First-principles data

r2SCAN on HSE06 geometries gives a N–Ga defect pair (NO–GaZn) in IGZO (space group P2/m, No. 10) (Ga and Zn ordered in rows, charge +1, spin 1/2, on the O site with 2 Ga and 2 Zn at a mean 2.03 Å, about Cs symmetry, nucleus: In with 6 O at 2.14 to 2.22 Å, 3.22 Å from the atom with the most spin) (remark: the isotropic part lacks core polarization) an indium-115 isotropic HFC constant of -17.3 MHz and a ¹¹⁵In dipolar hyperfine coupling T (A∥ = A_iso + 2T) of -0.39 MHz.